Calculated properties

crystal, symmetry, theory, result
ordered Zr3Si2Se0.25S0.75, "P-1, triclinic", LDA, modulus of elasticity in shear 86 GPa; elastic modulus 218 GPa
Ca17CuMo5ReO36 (1-12), "P1, triclinic", r2SCAN, surface formation energy 0.99 J/m2
NaZr2Mo2Ge2O, "P4/nmm, tetragonal", "a learned potential, on a structure that the potential relaxed and DFT didn't", "mean atomic volume of the structure optimised with a machine-learned potential and not with DFT 17.11 Å³ per atom; formation energy from a machine-learning potential on its own relaxed structure without DFT relaxation -0.971 eV per atom; ML-potential decomposition energy (negative if stable, structure relaxed by the potential and not by DFT) 166 meV per atom"
Ba6SrCuSn8O24, "Cmcm, orthorhombic", r²SCANh, atomic volume 13.8 Å³ per atom
KMg4P3 (10-14), "R-3m, rhombohedral", r2SCAN, surface formation energy 0.55 J/m2
Y5Ni10Cu2, "Imm2, orthorhombic", PBEsol, modulus of elasticity in shear 48 GPa; elastic modulus 128 GPa
KBaZrSbO6, "P4/mmm, tetragonal", r2SCAN, magnetic moment 0.00 μB per atom
SrV2O6, Pnma, r2SCAN, magnetic moment 0.00 μB per atom